Computed values

We ran r2SCAN on Ni substituting for Ti at the (131) twin boundary in C54 TiSi2 (1.37 solute atoms per nm², with a the shortest axis and c the longest) and found that its shortest Ni-Si distance is 2.34 Å, its shortest Ni-Ti distance is 2.93 Å, its Bader charge of the Ni solute is -0.35 e and its expansion normal to the boundary, relative to the clean one is 0.01 Å.